Calculated properties

Crystal	Space group	Case	Theory	Remark	Formation energy [eV]
rhombohedral ordered In0.5Ga0.5P0.5As0.5	R3m	v_P^{0}, 28-atom supercell, referenced to the pure elements	DFT (PBEsol)	doubtful: it includes the strain energy of another functional's geometry	2.58